First-principles data

alpha-HgS, [0001]–[1-100] shear strain: +0.75%
functional: rVV10
lowest ω_opt(Γ) (< 0 if imaginary): 35.18 cm-1

hexagonal Cl2ILi in P6_3/mmc, no. 194
functional: HSE
theoretical Eg^dir: 2.038 eV
hole eff. mass (directional harmonic avg.): 0.960 m_0

orthorhombic IrMgRuTi in Imm2, no. 44
functional: WC
DOS near EF (about ±0.4 eV): 0.687 states/eV per atom

CrNi2 in Cmcm, on the lattice of WNi2
functional: r2SCAN+rVV10
theoretical energy band gap: 0.00 eV

monoclinic Ga2InS3Sc6 in C2/m, no. 12
functional: HSE
theoretical energy band gap: 0.00 eV

Ba2Tl2O5 in Ima2, +1.2% biaxial strain in the (001) plane
functional: GGA-PBEsol
remark: without LO-TO splitting
highest Γ-point phonon frequency: 546 cm-1

trigonal F6KRhSr in P312, no. 149, biaxially strained by +1.5% in the (11-20) plane
functional: GGA-PBEsol
remark: without LO-TO splitting
highest Γ-point phonon frequency: 518 cm-1

trigonal MgO6TeTi in P312, no. 149
functional: RPA@r2SCAN
enthalpy of formation: -2.25 eV per atom

orthorhombic Al3Ir2Rh in Cmmm, no. 65, biaxially strained by -1% in the (001) plane
functional: HSE
lowest ω_opt(Γ) (< 0 if imaginary): 115.8 cm-1

rhombohedral Mo3N in R-3c, no. 167
functional: r²SCAN
phonon-limited in-plane resistivity ρab at 300 K: 48.13 μΩ cm
phonon-limited resistivity along the c axis at 300 K: 33.22 μΩ cm
electron-phonon coupling constant λ: 0.867
electron mean free path λ (300 K): 2.355 nm

tetragonal InZnZr2 in P4/mmm, no. 123
functional: PET-OMAD-S (machine-learned potential)
enthalpy of formation: -0.35 eV per atom

cubic Ba2NiO6Sb in Fm-3m, no. 225
functional: GGA-PBEsol
remark: without LO-TO splitting
highest Γ-point phonon frequency: 617 cm-1

Zr4V4Al3Ga in Amm2
functional: r²SCAN
DOS near EF (about ±0.4 eV): 0.952 states/eV per atom

tetragonal BaO in P4_2/mnm, no. 136
functional: DD-RSH-CAM+SOC
theoretical energy band gap: 4.36 eV
measured: BaO (Fm-3m): band gap = 4.2 eV (single crystal)

hexagonal AlCuNiTi in P-6m2, no. 187, keeping the ZrNiCuAl lattice
functional: r²SCAN
average nearest-neighbor distance: 2.525 angstrom
average distance from the Ti site to its first coordination shell: 2.809 angstrom

hexagonal AlCo6Ga3Sr2 in P-6m2, no. 187
functional: GGA-PBEsol
magnetic moment: 0.37 μ_B/atom

MgHfCoGa in F-43m, on the lattice of MgHfRhGa
functional: r²SCAN
DOS near EF (about ±0.2 eV): 0.440 states/eV per atom
average Fermi velocity: 4.658 10⁵ m/s
DOS spin polarization near EF: -15.89 %
largest atomic spin magnetic moment: 1.656 μB

Heusler Co2FeSn
functional: HSE
DOS near EF (about ±0.2 eV): 0.154 states/eV per atom
DOS spin polarization near EF: 50.30 %
VRH shear modulus G: 85.01 GPa
Young's modulus (Voigt–Reuss–Hill average): 215.6 GPa
second-order elastic constant C11: 236.5 GPa
second-order elastic constant C12: 114.3 GPa

orthorhombic B2CrRe in Amm2, no. 38
functional: PET-OMat-S (machine-learned potential)
K0: 311 GPa

SrCa2F6 in P-31m, +0.8% biaxial strain in the (0001) plane
functional: PET-OMat-S (machine-learned potential)
lowest ω_opt(Γ) (< 0 if imaginary): 84.62 cm-1

LaNi2As2 in I4/mmm, +1.5% biaxial strain in the (001) plane
functional: BLYP
DOS near EF (about ±0.2 eV): 0.462 states/eV per atom

BaAu2Ga2 in I4/mmm
functional: PET-OMAD-S (machine-learned potential)
enthalpy of formation: -0.56 eV per atom

hexagonal AuBaSi in P6_3/mmc, no. 194
functional: GGA-PBEsol
remark: without LO-TO splitting
highest Γ-point phonon frequency: 277 cm-1

orthorhombic AgCuFr2O4 in Amm2, no. 38
functional: GGA-PBEsol
remark: doubtful: two programs disagree under PBEsol
average electron effective mass: 2.12 m_0